Simulation summary

Q: What does r2SCAN give for the alpha-W2C (01-11) surface (No. 164)?
A: The electron work function is 4.55 eV.
Experimentally, W2C (phase not stated) has a work function of 4.58 eV (Richardson value, A = 190 A/cm2K2, thermionic emission).

Task: estimate the HSE06 (on a learned potential's structures, which DFT didn't relax again where its forces were small, with any size correction from that potential's own relaxations, and in HSE06's lattice) result for ordered In0.5GaAl0.5O3 (No. 15).
Answer: E_m (Cu_i, lowest-barrier path, HSE06) 1.716 eV

Q: What does QSGW with the vertex give for CuHg2BSe4 (No. 82)?
A: The bandgap E_g (QSGW + vertex) is 0.81 eV and the smallest direct gap in vertex-corrected quasiparticle self-consistent GW is 0.81 eV.

Q: What does r2SCAN give for the (2-1-13) surface of Zr6ON (R-3)?
A: The electron work function is 3.72 eV.

Q: What does r2SCANh give for Sn7VO16 (Immm) (remark: the magnetic order is undecided)?
A: The magnetic moment per atom is 0.04 μB per atom.

Q: What does r2SCAN give for the (231) surface of Pd3Te (I-4)?
A: The surface formation energy is 0.79 J/m2.

Q: What does a fit to the RPA's screening (on r2SCAN's bands) give for α-MoO3?
A: The screening wave vector is 1.37 Å⁻¹.

Q: What does vdW-DF-cx give for Bi2MgTe4 (No. 166)?
A: The E_f is -0.40 eV atom⁻¹.